crystal, symmetry, functional, average band spin splitting at the Fermi energy calculated with r2SCAN [meV]
La2IrSi, I41md, r²SCAN with spin-orbit coupling, 80
MgTi2Rh5Pd4, Pmm2, r²SCAN with spin-orbit coupling, 17
LaPtGe, I41md, r²SCAN with spin-orbit coupling, 144